{"compound": "SiO2(101) (α-cristobalite, 4.9 single silanols/nm²)", "system": "band of the antisymmetric Hf-O stretch of OH bonded to Hf (one mode per cell) at the reacting site before the step Hf-O-H* + Zr(NMe2)4 → Hf-O-Zr(NMe2)3* + HNMe2 (earlier: HfCl4 binds at O-H and loses Cl as HCl, then H2O replaces the grafted group's Cl with OH, releasing HCl (three times)), cell covering 1.6 square nanometres", "method": "PBEsol", "remark": "not checked against measurements; less sure, as it couples to atoms that were held", "out-of-plane IR intensity per cell [km/mol]": 1.3}